## Au5Ag2Cu in No. 12, v_Au^{0} defect (next to 8 Au and 4 Cu), 32-atom cell
HSE06 results
density of electronic states g(E) within roughly 0.4 eV on either side of the Fermi level: 0.237 states/eV per atom

## FeAl6 in No. 63
r2SCAN+rVV10+SOC results
density of electronic states g(E) within roughly 0.4 eV on either side of the Fermi level: 0.307 states/eV per atom

## Ca8La2Y6Te15S in No. 8
PBEsol results
density of electronic states g(E) within roughly 0.4 eV on either side of the Fermi level: 0.424 states/eV per atom

## MoCr4Pt in No. 216, Mn_Cr defect, 1 in 16
PBEsol results
density of electronic states g(E) within roughly 0.4 eV on either side of the Fermi level: 0.929 states/eV per atom

## Mg9Si5 in No. 176, Al_Si defect (site 2 of 3), 1 in 10
AM05 results
density of electronic states g(E) within roughly 0.4 eV on either side of the Fermi level: 0.216 states/eV per atom

## Sc2RuAgC in No. 123
r2SCAN results
density of electronic states g(E) within roughly 0.4 eV on either side of the Fermi level: 0.502 states/eV per atom

## MoCuAl2 in No. 123, v_Cu^{0} defect, 32-atom cell
PBEsol results
density of electronic states g(E) within roughly 0.4 eV on either side of the Fermi level: 0.528 states/eV per atom
spin polarisation near the Fermi level: 3.24 %
largest local spin magnetic moment μ_spin: 0.304 Bohr magnetons

## TiW2MoAl12 in No. 25, O_i^{0} defect, 32-atom cell
HSEsol+SOC results
density of electronic states g(E) within roughly 0.4 eV on either side of the Fermi level: 0.215 states/eV per atom